First-principles data

| Crystal | Case | Method | Remark | Result |
|---|---|---|---|---|
| m-HfO₂(1̄11) bearing 2.3 nm⁻² terminal and 2.3 nm⁻² bridging OH, then with F substituted for OH at 3.1 nm⁻² | recoil ejection of HfF2 from the surface, outward-normal kick to the whole HfF₂ group incl. shared ligands, 5 Hf-O and 1 F-Hf bonds to the surface, Hf 1.85 Å below the highest atom, 1.31 nm² cell, 0 K, one trajectory, 17.37 eV recoil | r²SCAN molecular dynamics | may be off, as the trajectory didn't conserve energy well | ΔE_pot(t = 13.3 fs) 1.59 eV; ΔE_pot(t = 28.3 fs) 3.68 eV; ΔE_pot(t = 43.3 fs) 5.48 eV; ΔE_pot(t = 61.3 fs) 8.11 eV; ΔE_pot(t = 85.3 fs) 9.97 eV; ΔE_pot(t = 116.8 fs) 11.22 eV |
| β-Si3N4(0001) with 6.0 NH2 and 6.0 NH per nm², then modified (NH2 replaced by Cl: 0.7 per nm²) | recoil ejection of SiCl from the surface, T = 0 K, supercell area 1.50 nm², one trajectory following a 37.37 eV outward normal recoil of the whole SiCl species, with its Si atom 2.30 Å deeper than the topmost atom and 3 Si–N bonds to the surface | r²SCAN molecular dynamics | - | ΔE_pot(t = 39.71 fs) 14.74 eV; ΔE_pot(t = 46.35 fs) 16.32 eV; ΔE_pot(t = 54.13 fs) 17.59 eV; ΔE_pot(t = 96.87 fs) 17.84 eV |
| initially clean Si(100)-p(2×2) buckled-dimer surface with F at a coverage of 13.5 × 10¹⁴ cm⁻² | one impact of a neutral 15 eV Ar atom, target at 0 K, bombarded at normal incidence, line of incidence 0.72 Å from F (1.0 Å above the surface) and 1.81 Å from Si (0.2 Å deep), depth zero at the highest host atom, negative on the vacuum side | r²SCAN molecular dynamics | one trajectory, not a mean | ΔE_pot(t = 80.7 fs) 8.69 eV; ΔE_pot(t = 113.7 fs) 10.18 eV; ΔE_pot(t = 146.6 fs) 7.95 eV; ΔE_pot(t = 206.5 fs) 7.43 eV; ΔE_pot(t = 236.5 fs) 7.04 eV; ΔE_pot(t = 278.3 fs) 6.50 eV |